First-principles data

* ordered Sn0.1Si0.4Ge0.5 in Cm, under uniaxial strain of +2.4% in the [001] direction: GFN1-xTB (tight binding) strain energy Es 4.690 meV per atom, axial stress under uniaxial loading (tensile positive) 2.611 GPa
* SnSi2Ge3 in P3m1, under uniaxial strain of -1% in the [1-100] direction: DFT (PBEsol) density of states within about 0.2 eV of the Fermi energy 0.025 states/eV per atom, strain energy Es 0.843 meV per atom, axial stress under uniaxial loading (tensile positive) -1.113 GPa